DFT results

* V7Ni in Im-3m, no. 229, substitutional Co impurity at the Ni site, 1 out of 4: PET-OMat-S (machine-learned potential) substitution energy -0.33 eV
* ordered PtS0.75Te1.25 in P3m1, no. 156, substitutional I impurity at the Te site (site 2 of 5), 1 out of 20: r2SCAN+rVV10 density of states within about 0.4 eV of the Fermi level 0.333 states/eV per atom
* half-Heusler YbNiSb, substitutional Al impurity at the Ni site, 1 out of 8: DFT-PBEsol lattice constant a 6.305 Å, mean distance from the doped site to its 8 nearest neighbours 2.836 Å, change in volume per atom 2.093 %
* ZrTiAg in P4/nmm, no. 129: SevenNet-l3i5 (machine-learned potential) lowest optical phonon at the zone centre (negative if imaginary) 74.28 cm⁻¹